Calculations on a Ni-on-Si substitution in V$_{5}$MnSi$_{2}$ (space group P$\bar{4}$m2, No. 115) (1 out of 8) with BEEF-vdW (remark: doubtful: it includes the strain energy of another functional's geometry) yield an energy of substitution of 2.0 eV.